Task: estimate the ωB97M-V/SMD//B3LYP-D4 with 12 explicit outer waters and a learned potential's vibrations result for the aqueous conversion of [In(C2H8N2)(OH)(H2O)3]²⁺ (octahedral, singlet, ligand bound by 2 amine N) to [In(C2H8N2)(OH)(H2O)4]²⁺ (pentagonal bipyramidal, singlet, ligand bound by 2 amine N) (balanced by liquid water; ligand, in any protonation state: ethylenediamine) (remark: not checked against measurements; unsure by about 10 kJ/mol).
Answer: standard Gibbs energy change at 25 °C 26.0 kJ/mol

Task: estimate the ωB97M-V/SMD//B3LYP-D4 with 12 explicit outer waters and a learned potential's vibrations result for the aqueous conversion of [Bi(C6H5O7)(H2O)4] (capped trigonal prismatic, singlet, ligand bound by 1 alcohol O and 2 carboxyl O, protonated at carboxyl O) to [Bi(C6H5O7)(H2O)2] (square pyramidal, singlet, ligand bound by 1 alcohol O and 2 carboxyl O, protonated at carboxyl O) (balanced by liquid water; ligand, in any protonation state: citrate) (remark: not checked against measurements; unsure by about 10 kJ/mol).
Answer: standard Gibbs energy change at 25 °C 6.0 kJ/mol

Task: estimate the LC-ωPBE-D3(BJ)/SMD//B3LYP-D4 with no outer waters result for the aqueous conversion of [Ga(C2H2O2S)(H2O)4]⁺ (octahedral, singlet, ligand bound by 1 carboxyl O and 1 thiol S) to [Ga(C2H3O2S)(OH)(H2O)2]⁺ (trigonal bipyramidal, singlet, ligand bound by 1 carboxyl O and 1 thiol S, protonated at carboxyl O) (balanced by liquid water; ligand, in any protonation state: thioglycolate) (remark: not checked against measurements).
Answer: standard Gibbs energy change at 25 °C 3.9 kJ/mol

Q: What does r2SCAN-D4/SMD//B3LYP-D4 with no outer waters give for the aqueous conversion of [Ti(C2O4)(OH)(H2O)3]⁺ (distorted octahedral, singlet, ligand bound by 2 carboxyl O) to [Ti(C2O4)(OH)(H2O)4]⁺ (pentagonal bipyramidal, singlet, ligand bound by 2 carboxyl O) (balanced by liquid water; ligand, in any protonation state: oxalate) (remark: not checked against measurements)?
A: The standard Gibbs energy change at 25 °C is 10.0 kJ/mol.

Q: What does ωB97M-V/SMD//B3LYP-D4 with no outer waters give for the aqueous conversion of [Ba(C6H5O7)(H2O)5]⁻ (distorted dodecahedral, singlet, ligand bound by 1 alcohol OH and 2 carboxyl O, protonated at coordinated alcohol O) to [Ba(C6H5O7)(H2O)6]⁻ (capped square antiprismatic, singlet, ligand bound by 1 alcohol OH and 2 carboxyl O, protonated at coordinated alcohol O) (balanced by liquid water; ligand, in any protonation state: citrate) (remark: not checked against measurements)?
A: The standard Gibbs energy change at 25 °C is 18.3 kJ/mol.

Task: estimate the r2SCAN-D4/SMD//B3LYP-D4 with no outer waters result for the aqueous conversion of [Cr(HO2)2(OH)(H2O)3] (octahedral, quartet, ligand bound by 2 O, protonated at O ×2) to [Cr(HO2)(O2)(H2O)3] (octahedral, quartet, ligand bound by 3 O, protonated at O) (balanced by liquid water; ligand, in any protonation state: peroxide) (remark: not checked against measurements).
Answer: standard Gibbs energy change at 25 °C 11.3 kJ/mol

Q: What does LC-ωPBE-D3(BJ)/SMD//B3LYP-D4 with no outer waters give for the aqueous conversion of [In(C2H5O7P2)(OH)(H2O)3]⁻ (octahedral, singlet, ligand bound by 2 phosphoryl O, protonated at alcohol O and phosphoryl O) to [In(C2H5O7P2)(OH)(H2O)2]⁻ (octahedral, singlet, ligand bound by 3 phosphoryl O, protonated at alcohol O and phosphoryl O) (balanced by liquid water; ligand, in any protonation state: 1-hydroxyethane-1,1-diphosphonate) (remark: not checked against measurements)?
A: The standard Gibbs energy change at 25 °C is 16.2 kJ/mol.

Q: What does r2SCAN-D4/SMD//B3LYP-D4 with no outer waters give for the aqueous conversion of [MoO2(H3SiO4)2(H2O)2] (distorted octahedral, singlet, ligand bound by 2 O, protonated at O ×6) to [MoO2(H3SiO4)2(H2O)] (trigonal bipyramidal, singlet, ligand bound by 2 O, protonated at O ×6) (balanced by liquid water; ligand, in any protonation state: silicate) (remark: not checked against measurements)?
A: The standard Gibbs energy change at 25 °C is 2.9 kJ/mol.

Task: estimate the ωB97M-V/SMD//B3LYP-D4 with no outer waters result for the aqueous conversion of [Mn(C3H4N2)(H2O)5]²⁺ (octahedral, sextet, ligand bound by 1 ring N, protonated at ring N) to [Mn(C3H4N2)(H2O)6]²⁺ (pentagonal bipyramidal, sextet, ligand bound by 1 ring N, protonated at ring N) (balanced by liquid water; ligand, in any protonation state: imidazole) (remark: not checked against measurements).
Answer: standard Gibbs energy change at 25 °C 14.5 kJ/mol

Task: estimate the PBE0-D3(BJ)/SMD//B3LYP-D4 with no outer waters result for the aqueous conversion of [Pb(C2H3O2)(H2O)3]⁺ (roughly square pyramidal, singlet, ligand bound by 2 carboxyl O) to [Pb(C2H3O2)(H2O)2]⁺ (pyramidal, with the ion at the apex, singlet, ligand bound by 2 carboxyl O) (balanced by liquid water; ligand, in any protonation state: acetate) (remark: not checked against measurements).
Answer: standard Gibbs energy change at 25 °C 0.7 kJ/mol

Task: estimate the ωB97M-V/SMD//B3LYP-D4 with 12 explicit outer waters and a learned potential's vibrations result for the aqueous conversion of [Zn(CH2N5)2(H2O)4] (octahedral, singlet, ligand bound by 2 ring N) to [Zn(CH2N5)2(H2O)2] (tetrahedral, singlet, ligand bound by 2 ring N) (balanced by liquid water; ligand, in any protonation state: 5-aminotetrazolate) (remark: not checked against measurements; unsure by about 10 kJ/mol).
Answer: standard Gibbs energy change at 25 °C 7.0 kJ/mol

Task: estimate the r2SCAN-D4/SMD//B3LYP-D4 with no outer waters result for the aqueous conversion of [Ce(NH3)(H2O)8]³⁺ (tricapped trigonal prismatic, doublet) to [Ce(NH3)(H2O)7]³⁺ (square antiprismatic, doublet) (balanced by liquid water) (remark: not checked against measurements; Ce's f orbital was held fixed, which can move it by several kJ/mol).
Answer: standard Gibbs energy change at 25 °C -3.0 kJ/mol

Task: estimate the ωB97M-V/SMD//B3LYP-D4 with no outer waters result for the aqueous conversion of [Mn(H3SiO4)(H2O)5]⁺ (octahedral, sextet, ligand bound by 1 O, protonated at O ×3) to [Mn(H3SiO4)(H2O)4]⁺ (trigonal bipyramidal, sextet, ligand bound by 1 O, protonated at O ×3) (balanced by liquid water; ligand, in any protonation state: silicate) (remark: not checked against measurements).
Answer: standard Gibbs energy change at 25 °C 5.8 kJ/mol

Task: estimate the r2SCAN-D4/SMD//B3LYP-D4 with no outer waters result for the aqueous conversion of [Ge(C6H4O2)2(H2O)2] (octahedral, singlet, ligand bound by 4 phenolic O) to [Ge(C6H4O2)(C6H5O2)(OH)(H2O)] (trigonal bipyramidal, singlet, ligand bound by 3 phenolic O, protonated at phenolic O) (balanced by liquid water; ligand, in any protonation state: catecholate) (remark: not checked against measurements).
Answer: standard Gibbs energy change at 25 °C 18.5 kJ/mol

Q: What does ωB97M-V/SMD//B3LYP-D4 with 12 explicit outer waters and a learned potential's vibrations give for the aqueous conversion of [Ag(C6H5N3)(H2O)3]⁺ (tetrahedral, singlet, ligand bound by 1 ring N, protonated at ring N) to [Ag(C6H5N3)(H2O)2]⁺ (T-shaped, singlet, ligand bound by 1 ring N, protonated at ring N) (balanced by liquid water; ligand, in any protonation state: benzotriazole) (remark: not checked against measurements; unsure by about 10 kJ/mol)?
A: The standard Gibbs energy change at 25 °C is 5.0 kJ/mol.

Task: estimate the LC-ωPBE-D3(BJ)/SMD//B3LYP-D4 with no outer waters result for the aqueous conversion of [In(C3H4N2)2(H2O)4]³⁺ (octahedral, singlet, ligand bound by 2 ring N, protonated at ring N ×2) to [In(C3H4N2)2(H2O)5]³⁺ (pentagonal bipyramidal, singlet, ligand bound by 2 ring N, protonated at ring N ×2) (balanced by liquid water; ligand, in any protonation state: imidazole) (remark: not checked against measurements).
Answer: standard Gibbs energy change at 25 °C 16.6 kJ/mol

Q: What does PBE0-D3(BJ)/SMD//B3LYP-D4 with no outer waters give for the aqueous conversion of [NiF2(H2O)4]⁺ (octahedral, doublet) to [NiF2(H2O)4]⁺ (octahedral, quartet) (remark: not checked against measurements)?
A: The standard Gibbs energy change at 25 °C is 25.9 kJ/mol.

Task: estimate the ωB97M-V/SMD//B3LYP-D4 with no outer waters result for the aqueous conversion of [VCl2(OH)(H2O)3]⁺ (octahedral, doublet) to [VCl2(OH)(H2O)2]⁺ (trigonal bipyramidal, doublet) (balanced by liquid water) (remark: not checked against measurements).
Answer: standard Gibbs energy change at 25 °C 23.4 kJ/mol

Task: estimate the r2SCAN-D4/SMD//B3LYP-D4 with no outer waters result for the aqueous conversion of [Sn(C2H6O7P2)(OH)2(H2O)2] (octahedral, singlet, ligand bound by 2 phosphoryl O, protonated at alcohol O and phosphoryl O ×2) to [Sn(C2H7O7P2)(OH)3(H2O)2] (octahedral, singlet, ligand bound by 1 phosphoryl O, protonated at alcohol O and phosphoryl O ×3) (balanced by liquid water; ligand, in any protonation state: 1-hydroxyethane-1,1-diphosphonate) (remark: not checked against measurements).
Answer: standard Gibbs energy change at 25 °C 23.3 kJ/mol

Task: estimate the r2SCAN-D4/SMD//B3LYP-D4 with no outer waters result for the aqueous conversion of [Hf(C6H5O7)(OH)3]²⁻ (distorted octahedral, singlet, ligand bound by 1 alcohol OH and 2 carboxyl O, protonated at coordinated alcohol O) to [Hf(C6H5O7)(OH)3]²⁻ (octahedral, singlet, ligand bound by 1 alcohol O and 2 carboxyl O, protonated at carboxyl O) (ligand, in any protonation state: citrate) (remark: not checked against measurements).
Answer: standard Gibbs energy change at 25 °C -0.3 kJ/mol

Q: What does LC-ωPBE-D3(BJ)/SMD//B3LYP-D4 with no outer waters give for the aqueous conversion of [Ni(C6H6O7)(H2O)3] (octahedral, triplet, ligand bound by 1 alcohol OH and 2 carboxyl O, protonated at carboxyl O and coordinated alcohol O) to [Ni(C6H6O7)(H2O)4] (octahedral, triplet, ligand bound by 1 alcohol OH and 1 carboxyl O, protonated at carboxyl O and coordinated alcohol O) (balanced by liquid water; ligand, in any protonation state: citrate) (remark: not checked against measurements)?
A: The standard Gibbs energy change at 25 °C is 20.4 kJ/mol.

Q: What does PBE0-D3(BJ)/SMD//B3LYP-D4 with no outer waters give for the aqueous conversion of [CuF(OH)(H2O)3] (square pyramidal, doublet) to [CuF(OH)(H2O)4] (octahedral, doublet) (balanced by liquid water) (remark: not checked against measurements)?
A: The standard Gibbs energy change at 25 °C is 9.3 kJ/mol.

Task: estimate the PBE0-D3(BJ)/SMD//B3LYP-D4 with no outer waters result for the aqueous conversion of [Zr(O2)2(H2O)4] (distorted dodecahedral, singlet, ligand bound by 4 O) to [Zr(HO2)(O2)(OH)(H2O)2] (pentagonal bipyramidal, singlet, ligand bound by 3 O and 1 OH, protonated at coordinated O) (balanced by liquid water; ligand, in any protonation state: peroxide) (remark: not checked against measurements).
Answer: standard Gibbs energy change at 25 °C -0.7 kJ/mol

Task: estimate the r2SCAN-D4/SMD//B3LYP-D4 with no outer waters result for the aqueous conversion of [In(C5H10NO2S)(H2O)4]²⁺ (pentagonal bipyramidal, singlet, ligand bound by 1 amine N, 1 carboxyl O and 1 thioether S) to [In(C5H11NO2S)(OH)(H2O)4]²⁺ (octahedral, singlet, ligand bound by 1 carboxyl O, protonated at amine N) (balanced by liquid water; ligand, in any protonation state: L-methioninate) (remark: not checked against measurements).
Answer: standard Gibbs energy change at 25 °C 1.4 kJ/mol